Computed values

Q: What does PBEsol ΔSCF on HSE06 geometries give for a Si atom (bonded to 1 Cl at 2.07 Å and 3 Si at 2.30 to 2.37 Å; bonded to the added Cl; 0.9 Å into the Si from the interface) at a Si dangling bond (backed by three Si, a centre of the Pb family) with added Cl (charge 0; 0.2 Å into the Si from the interface) in a stack of SiO2/Si(001) stack (structure 3) (remark: atoms' shifts narrowly missed their lab check; one small model of the interface; the frozen core made Si's shifts 12% too large in test molecules)?
A: The core-level Si 2p binding-energy shift (relative to the mean line inside the Si without the defect) is 0.61 eV, the initial-state part of the Si 2p shift (relative to the mean line inside the Si without the defect) is 0.34 eV and the final-state (screening) part of the Si 2p shift (relative to the mean line inside the Si without the defect) is 0.27 eV.